Within DFT-LDA, a neutral silicon interstitial (Si_i) in SiGe in No. 8 (in the germanium-rich limit, using a cell of 36 atoms) is found to have a defect formation energy of 3.75 eV.